Simulation summary

DFT-PBE run on tungsten molybdenum silicide (W₂MoSi₆) in C222, (001) plane strained biaxially by -1% finished: cell volume per atom = 13 Å^3/atom